Simulation summary

gas-phase ligand exchange Cu(dmap)2 + SiH3N(CH3)2 → Cu(N(CH3)2)(dmap) + SiH3OCH(CH2N(CH3)2)(CH3), dmap: 1-dimethylamino-2-propoxide
functional: collision-limit rate theory on ωB97M-V//ωB97X-D3(BJ)
remark: not checked against measurements; no saddle was found, and the real rate may be far lower; a second search found a slower path, over a saddle
upper bound on log10(reaction probability per collision) at 100 °C (high-pressure limit): -6.3
upper bound on log10(reaction probability per collision) at 200 °C (high-pressure limit): -4.6
upper bound on log10(reaction probability per collision) at 300 °C (high-pressure limit): -3.6
upper bound on log10(reaction probability per collision) at 400 °C (high-pressure limit): -2.9

the gas-phase protolysis GaF3 + H2O2 → Ga(OOH)F2 + HF
functional: collision-limit rate theory on ωB97M-V//ωB97X-D3(BJ)
remark: this method missed its lab check on rates; no saddle was found, and the real rate may be far lower
upper bound on log10(reaction probability per collision) at 100 °C (high-pressure limit): -3.8
upper bound on log10(reaction probability per collision) at 200 °C (high-pressure limit): -3.1
upper bound on log10(reaction probability per collision) at 300 °C (high-pressure limit): -2.6
upper bound on log10(reaction probability per collision) at 400 °C (high-pressure limit): -2.2

protolytic elimination of HBr from ScH₂Br + H₂ to form ScH₃ in the gas phase
functional: collision-limit rate theory on ωB97M-V//ωB97X-D3(BJ)
remark: this method missed its lab check on rates; no saddle was found, and the real rate may be far lower
upper bound on log10(reaction probability per collision) at 100 °C (high-pressure limit): -30.2
upper bound on log10(reaction probability per collision) at 200 °C (high-pressure limit): -23.9
upper bound on log10(reaction probability per collision) at 300 °C (high-pressure limit): -19.8
upper bound on log10(reaction probability per collision) at 400 °C (high-pressure limit): -16.9

ligand redistribution Sc(C₂H₅)₂Cl(g) + Zn(C₂H₅)₂(g) → Sc(C₂H₅)₃(g) + Zn(C₂H₅)Cl(g)
functional: collision-limit rate theory on ωB97M-V//ωB97X-D3(BJ)
remark: not checked against measurements; no saddle was found, and the real rate may be far lower
upper bound on log10(reaction probability per collision) at 100 °C (high-pressure limit): -10.9
upper bound on log10(reaction probability per collision) at 200 °C (high-pressure limit): -8.5
upper bound on log10(reaction probability per collision) at 300 °C (high-pressure limit): -7.0
upper bound on log10(reaction probability per collision) at 400 °C (high-pressure limit): -5.9

gas-phase ligand exchange MnCp2 + AlCl3 → MnCpCl + AlCpCl2
functional: collision-limit rate theory on ωB97M-V//ωB97X-D3(BJ)
remark: not checked against measurements; no saddle was found, and the real rate may be far lower; a ground state's spin is unsure; one step's saddle wasn't found in DFT; the pair may be trapped as a complex
upper bound on log10(reaction probability per collision) at 100 °C (high-pressure limit): -0.2
upper bound on log10(reaction probability per collision) at 200 °C (high-pressure limit): -0.2
upper bound on log10(reaction probability per collision) at 300 °C (high-pressure limit): -0.2
upper bound on log10(reaction probability per collision) at 400 °C (high-pressure limit): -0.2

the gas-phase ligand exchange AlH(CH3)Cl + AlH3 → AlH2Cl + AlH2(CH3)
functional: ωB97M-V//ωB97X-D3(BJ)
remark: not checked against measurements; no saddle was found, and the real rate may be far lower; the pair may be trapped as a complex
upper bound on log10(reaction probability per collision) at 100 °C (high-pressure limit): -0.5
upper bound on log10(reaction probability per collision) at 200 °C (high-pressure limit): -0.4
upper bound on log10(reaction probability per collision) at 300 °C (high-pressure limit): -0.3
upper bound on log10(reaction probability per collision) at 400 °C (high-pressure limit): -0.3

ligand redistribution HfH₂Cl₂(g) + AlH₃(g) → HfH₃Cl(g) + AlH₂Cl(g)
functional: collision-limit rate theory on ωB97M-V//ωB97X-D3(BJ)
remark: not checked against measurements; no saddle was found, and the real rate may be far lower; the pair may be trapped as a complex
upper bound on log10(reaction probability per collision) at 100 °C (high-pressure limit): -7.1
upper bound on log10(reaction probability per collision) at 200 °C (high-pressure limit): -5.5
upper bound on log10(reaction probability per collision) at 300 °C (high-pressure limit): -4.5
upper bound on log10(reaction probability per collision) at 400 °C (high-pressure limit): -3.7

YCl₃ + (CH₃)₃CNH₂ → Y((CH₃)₃CNH)Cl₂ + HCl (protonolysis, gas phase)
functional: collision-limit rate theory on ωB97M-V//ωB97X-D3(BJ)
remark: this method missed its lab check on rates; no saddle was found, and the real rate may be far lower; the pair may be trapped as a complex
upper bound on log10(reaction probability per collision) at 100 °C (high-pressure limit): -15.9
upper bound on log10(reaction probability per collision) at 200 °C (high-pressure limit): -12.7
upper bound on log10(reaction probability per collision) at 300 °C (high-pressure limit): -10.6
upper bound on log10(reaction probability per collision) at 400 °C (high-pressure limit): -9.2

protolytic elimination of HCl from ScCl₃ + HBr to form ScBrCl₂ in the gas phase
functional: collision-limit rate theory on ωB97M-V//ωB97X-D3(BJ)
remark: this method missed its lab check on rates; no saddle was found, and the real rate may be far lower
upper bound on log10(reaction probability per collision) at 100 °C (high-pressure limit): -0.1
upper bound on log10(reaction probability per collision) at 200 °C (high-pressure limit): -0.1
upper bound on log10(reaction probability per collision) at 300 °C (high-pressure limit): -0.1
upper bound on log10(reaction probability per collision) at 400 °C (high-pressure limit): -0.1

ligand redistribution TiH₃I(g) + BH₃(g) → TiH₄(g) + BH₂I(g)
functional: collision-limit rate theory on ωB97M-V//ωB97X-D3(BJ)
remark: not checked against measurements; no saddle was found, and the real rate may be far lower; the pair may be trapped as a complex
upper bound on log10(reaction probability per collision) at 100 °C (high-pressure limit): -16.8
upper bound on log10(reaction probability per collision) at 200 °C (high-pressure limit): -13.3
upper bound on log10(reaction probability per collision) at 300 °C (high-pressure limit): -11.1
upper bound on log10(reaction probability per collision) at 400 °C (high-pressure limit): -9.5